| formula | space group | case | theory | remark | result |
|---|---|---|---|---|---|
| Rb2CoF4 | I4/mmm | (001) surface, 13.7 Å film | PBEsol | - | DOS within ~0.2 eV of EF 0.755 states/eV per atom; spin polarisation in the vicinity of the Fermi level -100 %; maximum spin magnetic moment on a single atom 2.613 μB |
| BaGaSbF | P4/nmm | (101) surface, 8.3 Å film | optB86b-vdW | - | valence band maximum below the vacuum level 4.0 eV |
| Sr2Ca6Ir | Fm-3m | - | PET-MAD-S 1.6 (machine-learned potential) | - | V/N 42 A^3/atom |
| ordered Ba0.75Ca0.25 | P4/mmm, #123 | (110) slab, 6.8-Å-thick slab | r²SCAN | - | WF 2.3 eV |
| Ga2Al2BAs5 | Cm | - | RS-DDH | - | calculated max. energy gap near EF 1.305 eV; calculated ε(lowest unoccupied) − ε(highest occupied) 1.305 eV |
| In2TeSe | P-3m1 | sheet, 1 layer | rMS-RPBEl | doubtful: it includes the strain energy of another functional's geometry | formation energy -0.4 eV/atom |
| La2ScZn | P4mm, #99 | (110) slab, 7.5-Å-thick slab | r²SCAN | - | γ_surf 0.8 J/m² |
| GdAu2Si2 | I4/mmm | (100) surface, 4.2 Å film | PBEsol+SOC | - | WF 4.3 eV |
| TaV2Si6 | C222, #21 | neutral Vac_Ta center, 36-atom supercell | HSE06 | - | DOS within ~0.4 eV of EF 0.286 states/eV per atom |
| NiPtBi2 | P-3m1 | - | vdW-DF-C09 | - | bulk elastic modulus 108 GPa |
| HgAsP | R3m, #160 | (11-20) slab, 7.0-Å-thick slab | optB88-vdW | - | valence band maximum below the vacuum level 4.9 eV |
| Cd8STe7 | Amm2 | neutral Cd vacancy (site 1 of 4), 32-atom cell, from the pure elements | HSE06 | doubtful: it includes the strain energy of another functional's geometry | formation energy 3.6 eV |
| ScRhCuSi2 | I-4m2, #119 | neutral Cu_Rh center, 25-atom simulation cell, with respect to the elemental phases | PBEsol | - | formation energy 1.0 eV |
| MgAu2Ga | P6_3/mmc, #194 | - | HSE06 | - | DOS within ~0.4 eV of EF 0.185 states/eV per atom |
| Sc3Pd2Cu | P-3m1 | Hf substituting for Sc (next to 1 Cu and 7 Pd), 1 in 18 | r²SCAN+SOC | - | DOS within ~0.4 eV of EF 0.675 states/eV per atom |
| B2PSb | R3m, #160 | neutral V_Sb center (site 1 of 2), 32-atom simulation cell, with respect to the elemental phases | r²SCAN | - | formation energy 4.1 eV |